First-principles data

- hydroxyl-covered monoclinic HfO₂(1̄11) with OH densities of 2.3 nm⁻² (terminal) and 2.3 nm⁻² (bridging), surface Hf atom (bonded to 6 O and H; 1.6 Å below the adsorbate-free surface's top heavy atom) beside the adsorbed product of the step O-Hf(NEtMe)3* → O-HfH(NEtMe)2* + MeN=CHMe (earlier: Hf(NEtMe)4 binds at O-H and loses NEtMe as HNEtMe), surface coverage 0.76 nm⁻²: r²SCAN+rVV10 (remark: the product may have lower forms) shortest Hf-O bond distance 2.02 Å, max. Hf-O bond distance 2.20 Å, d_Hf-H 2.03 Å